Calculated properties

Within ωB97M-V//ωB97X-D3(BJ), gaseous PtMe3(OH) (name: hydroxotrimethylplatinum) is found to have a platinum 5d content of the orbital containing the added electron in the fragmented negative ion of 46 %, a platinum 6s content of the orbital containing the added electron in the fragmented negative ion of 43 %, a carbon 2p content of the orbital containing the added electron in the fragmented negative ion of 7 % and a √⟨r²⟩ for the orbital holding the added electron in the fragmented anion of 1.6 angstrom.